Calculated properties

When CdGaSbSe in R3m is calculated with PBEsol, the volume is 28.3 Å3/atom.
When InAu2Sb in No. 6 (under uniaxial strain of -1.5% in the [010] direction) is calculated with rev-vdW-DF2, the volume is 22.6 Å3/atom.
We ran mBEEF on MgHfIrAl in F-43m and found that its volume is 15.9 Å3/atom.
When ordered GaP0.5Sb0.5 in No. 160 (-1.2% equibiaxial strain in (0001)) is calculated with LDA, the volume is 23.5 Å3/atom.